Compound, Space group, Method, Remark, Energy relative to the P6/mmm phase [meV per atom]
tin antimonide (SnSb), F-43m, PBEsol, doubtful, 201.4
tetragonal WO3, P4/nmm, LAK, -, -44.43
Ti, Im-3m, GFN1-xTB (tight binding), -, -21.47
intermetallic Cd2Bi, P-6m2, MACE-MPA-0 (machine-learned potential), -, -0.69
beta-Zr, -, MEAM (force field), -, -156.8
tungsten sulfide (WS3), P4/mbm, PBEsol, -, -79.42
Hg, C2/m, PBE, -, 2.98
Nb, -, PET-OMat-S (machine-learned potential), -, -214.1